Simulation summary

| Formula | System | Method | Remark | Energy change on moving the solute from a substitutional site in bulk Cu to the segregation site [eV] |
|---|---|---|---|---|
| Bi-doped Σ3 (112)[1-10] symmetric tilt grain boundary of fcc Cu | substituting on the most compressed Cu site, one solute atom per 0.63 nm² | DFT (r2SCAN) | this method missed its lab check | 0.25 |